Calculated properties

Within r2SCAN on HSE06 geometries, a Ca-on-Y substitution complexed with a Hf-on-Y substitution in cubic yttrium oxide (space group Ia-3, cubic) (charge -1, spin 1/2, on the Y site with 6 O at a mean 2.28 Å and the Y site with 6 O at a mean 2.28 Å, about C1 symmetry, nucleus: Y with 6 O at 2.24 to 2.39 Å, 3.8 Å from the atom with the most spin) (remark: hardly checked against measurements for such a metal; the orbital term is left out, and may be large; the isotropic part lacks core polarization) is found to have an isotropic HFCC of ⁸⁹Y of -18.9 MHz and an Y-89 axial HFCC b (A∥ = a_iso + 2b) of -2.77 MHz.
Within DD-r2SCAN, a substitutional In dopant complexed with a substitutional Zn dopant in Si (silicon) (overall spin moment 1 μB when the defect charge is 0, 0 μB when it is -1) (remark: depends on the cell's size; such values missed their lab check) is found to have an emission linewidth at 0 K for electron capture by the 0 charge state of 0.08 eV and a luminescence band width at 0 K for capture of a hole by the defect with charge -1 of 0.05 eV.